Simulation summary

[B3LYP-D4/C-PCM with no outer waters] aqueous species In(C6H4N3)(H2O)6²⁺, pentagonal bipyramidal, singlet, ligand bound by 1 ring N; ligand, in any protonation state: benzotriazole: O-H bond distance (most positive H) = 0.974 Å, ZPE = 643.3 kJ/mol, number of atoms directly bonded to the indium atom = 7
[B3LYP-D4/C-PCM with no outer waters] aqueous C6H14NO4⁺, singlet, protonated at alcohol O ×2, amine N and carboxyl O; ligand, in any protonation state: bicinate: O-H bond distance (most positive H) = 0.978 Å, ZPE = 570.2 kJ/mol
[B3LYP-D4/C-PCM with no outer waters] aqueous [B(C6H6O7)(OH)(H2O)], tetrahedral, singlet, ligand bound by 1 alcohol O and 1 carboxyl O, protonated at carboxyl O ×2; ligand, in any protonation state: citrate: O-H bond distance (most positive H) = 0.974 Å, ZPE = 463.7 kJ/mol, number of atoms directly bonded to the boron atom = 4
[B3LYP-D4/C-PCM with no outer waters] [Cu(C4H4O4)(H2O)5] species in an aqueous medium, octahedral, doublet, ligand bound by 1 carboxyl O; ligand, in any protonation state: succinate: O-H bond distance (most positive H) = 0.972 Å, ZPE = 538.8 kJ/mol, number of atoms directly bonded to the copper atom = 6